Computed values

monoclinic MgZn2Ge3As6 (No. 5); DFT (PBEsol); atomic volume 23.1 Å^3/atom
tetragonal Sn4S5 (No. 87), +2.4% biaxial strain in the (110) plane; HSE06 hybrid DFT (remark: doubtful: the cells may differ in a second way, such as a distortion that only some of them made, so their differences needn't come from the stated change); atomic volume 25.4 Å^3/atom